DFT results

DFT-HSE06 predicts that a Cu–vacancy defect pair (Cu_Zn–Vac_Zn) in B4 ZnO (spin-2 center in the +1 charge state, symmetry close to C1) (remark: the ground state is unsure; sensitive to the k-mesh) has a total spin population on the Cu atoms of 0.99 electrons, a total spin population on the O atoms of 2.95 electrons and a total spin population on the Zn atoms of 0.06 electrons. DFT-r2SCAN gives an O atom (bonded to 3 Ga and 1 Zn; 3.23 Å from the defect) at interstitial H (charge -1; as a hydroxyl; nearest metals Ga at 2.5 Å, Zn at 2.7 Å, In at 3.0 Å, In at 3.2 Å and Zn at 3.6 Å) in a-InGaZnO4 (remark: not checked against measurements; a learned potential made the glass; metals trap two of the electrons, and in HSE06 such forms are almost never as stable as charge +1; includes a lasting rearrangement of the glass; without the cell's charged background, about 0.2 eV higher per unit of positive charge; with the core hole its sign may differ) an initial-state contribution to the O 1s binding energy shift from the average over O atoms in the defect-free film of 0.28 eV and a ΔE_B(O 1s, initial state) with respect to the same site in the defect-free cell of 0.11 eV. B2GP-PLYP-D3(BJ)//ωB97X-D3(BJ) predicts that the gas-phase dissociative ionization e⁻ + SnMe(OMe)3 → SnMe(OMe)2 + OCH3⁺ (rearranged) + 2 e⁻ (remark: not checked against measurements) has a minimum energy thermochemically required for the reaction at 0 K of 10.48 eV. a mean-field microkinetic model on rev-vdW-DF2 (worse than guessing on published processes) gives thermally activated ALD of Ir on the (211) face of iridium by dosing (buta-1,3-diene)(cyclopentadienyl)iridium and then N2H4 (doses: 10 Pa for 2 s then 100 Pa for 10 s, with 5 s purges) (remark: this model missed its lab check; every site acts as a step edge in the model; the precursor already loosens a ligand as it lands; the model has no sink for the precursor's carbon, so any that stays limits growth; no sign that the precursor is stable; rests on which adsorbates are assumed to crowd each other; the precursor may go on decomposing, so the real window may end far lower; the film may be impure) a high-temperature end of the ALD window for a scan from 50 to 400 °C of 400 °C. ωB97M-V//PBE0-D3(BJ) predicts that the gas-phase reaction Al(N(CH3)2)2(acac) → Al(CH3C(O)CHC(CH2)O)(N(CH3)2) + HN(CH3)2 (acac: acetylacetonate) (remark: not checked against measurements) has a ΔH_rxn at 298 K of 179.6 kJ mol⁻¹. harmonic transition-state theory on r2SCAN+rVV10//rev-vdW-DF2 gives MoOBr3* dissociation to MoOBr2* + Br* on C/Mo(110) with 8.9 C atoms/nm² (periodic surface cell of 1.12 square nanometres) (remark: the same calculation in rev-vdW-DF2 missed its lab check on clean surfaces' barriers; the surface itself rearranges; an adsorbed state may be short-lived; the layer has a lower arrangement that the search missed; may include a further rebuilding of the surface) a log10(k_1/s⁻¹), forward step, T = 200 °C of 12.4, a log10(k_1/s⁻¹), forward step, T = 300 °C of 12.4 and a log10(k_1/s⁻¹), forward step, T = 400 °C of 12.4. ωB97M-V//ωB97X-D3(BJ) predicts that gas-phase SiCl3⁺ production via e⁻ + SiCl3(OAc) → SiCl3⁺ + OAc + 2e⁻ (remark: not checked against measurements) has a minimum energy thermochemically required for the reaction at 0 K of 12.84 eV. r2SCAN+rVV10 predicts that a full inhibitor layer of aniline (bound by aniline → aniline*) on amorphous HfO2 bearing 6.7 fluorine atoms per square nanometer (surface cell area 1.19 nm², 3.3 molecules nm⁻²) (remark: one patch of a glass that a learned potential made; the slab has a lower form) has a mean d(N-Hf) of the bonds to the surface of 2.47 Å, a mean q_B of the largest adsorbed fragment of each molecule of 0.08 e and a supercell dipole moment change from the uninhibited surface, positive when the positive end points to the vacuum of 1.24 e Å.